Simulation summary

* Sc2PtNiZn4 (space group No. 38): DFT (LDA) density of states within about 0.4 eV of the Fermi level 0.540 states/eV per atom
* NiV2Se4, (010) film, about 8 Å thick, with Te for the outermost Se: optPBE-vdW net moment 0.18 μB/atom
* Ta2WMoCo8 (space group P3m1), Zr substituting for Ta (next to 12 Co, 3 Ta and 1 W), 1 in 6: DFT (r2SCAN) lattice constant a 4.745 Å, lattice constant c 7.760 Å, mean distance from the doped site to its 16 nearest neighbours 2.851 Å, change in volume per atom 0.368 %
* LiScTi2O6 (space group Pmc21): DFT (r2SCAN) lattice constant a 7.458 Å, lattice constant b 5.081 Å, lattice constant c 5.356 Å
* Ba2CuGa3Al4 (space group No. 21), Si_{Ga} center (5-fold site), 1 out of 9: DFT (r2SCAN) density of states within about 0.4 eV of the Fermi level 0.325 states/eV per atom
* LaRuFeP2 (100) (space group No. 119), 3.9-Å-thick slab: DFT (r2SCAN) surface energy 1.46 J/m2
* body-centered cubic Nb, Sb_{Nb} center, 1 out of 54: MS-PBEl (remark: doubtful: it includes the strain energy of another functional's geometry) substitution energy -1.05 eV
* Cu2ZnCl4 (space group No. 121): PET-OMat-S (machine-learned potential) (remark: without LO-TO splitting) top optical phonon 267 cm-1
* YScPd2 (space group Fm-3m): OFR2 density of states within about 0.4 eV of the Fermi level 0.665 states/eV per atom
* TaRu, slab model of the (010) surface, approx. thickness 10 Å, Cu instead of the outermost Ru: WC work function 4.63 eV
* SrTiSi2O7 (space group No. 63), Sb_{Si} center, 1 out of 8: DFT (r2SCAN) net spin moment of the cell 1 μB, largest spin moment on one atom 0.184 μB
* LuInI6 (space group C2), sheet, 2 layers: r2SCAN+D3(BJ) (remark: doubtful) hole mass (harmonic mean over directions) 0.666 m_e
* Mg4AlSn (space group No. 123), V_{Sn}⁰ center, pure-element reservoirs, 24-atom supercell: DFT-PBEsol defect formation energy 1.75 eV
* La5Cu2Bi (space group I4/mcm), Y substituting for La (12-fold site), 1 in 20: DFT (LDA) (remark: doubtful: it includes the strain energy of another functional's geometry) substitution energy -0.12 eV
* NpPt (010) (space group No. 63), 5.1-Å-thick slab: DFT (r2SCAN) (remark: doubtful: the cells may be in different spin or electronic states, so their differences needn't come from the stated change) density of states within about 0.2 eV of the Fermi level 1.128 states/eV per atom, spin polarisation near the Fermi level 58.77 %, largest spin moment on one atom 4.051 μB
* SrMn2F6 (space group C2/m), (010) surface, 4.1 Å film: DFT (r2SCAN) (remark: not the ground state) electron affinity 2.28 eV
* Li4TeO5 (space group No. 2), Pb_{Li} center (site 2 of 5), 1 out of 16: BLYP theoretical widest gap near the Fermi level 1.941 eV, theoretical gap between filled and empty levels 0.000 eV
* ThCr2Si2-type SrCo2Si2 (100), 7.8-Å-thick slab: DFT-PBEsol density of states within about 0.2 eV of the Fermi level 0.573 states/eV per atom
* CaMg2S3 (space group No. 71), V_{Ca}⁰ center, 30-atom host supercell: hybrid DFT (HSE06) (remark: doubtful: the k-mesh, or the interpolation on it, may be too coarse) theoretical widest gap near the Fermi level 4.063 eV, net spin moment of the cell 0.250 μB, largest spin moment on one atom 0.031 μB
* D022 VAl3, Fe_{V} center, 11.1% Fe doping: DFT-PBEsol density of states within about 0.4 eV of the Fermi level 0.338 states/eV per atom, spin polarisation near the Fermi level -4.14 %, net spin moment of the cell 2 μB, largest spin moment on one atom 1.652 μB
* Ga8P3As3Sb2 (space group No. 38), Sn_{Ga} center (next to 4 As), 1 out of 16: TASK theoretical widest gap near the Fermi level 0.860 eV, theoretical gap between filled and empty levels 0.000 eV
* RhCo (space group I41/amd), (100) surface, 5.4 Å film: DFT-PBEsol mean distance to the nearest neighbour 2.538 Å, distance between the film's outermost nuclei 3.609 Å, shortest distance between two atoms 2.520 Å
* SrMg2Ag4, slab model of the (100) surface, thickness: approx. 11 Å, indexing: ordered cell, substitution: Pd for outermost Ag: hybrid DFT (HSE06) theoretical band gap 0.00 eV
* ScZnGaO4 (space group No. 160), N_{O} center (next to 3 Sc and 1 Zn), 1 out of 16: DFT (r2SCAN) substitution energy 5.72 eV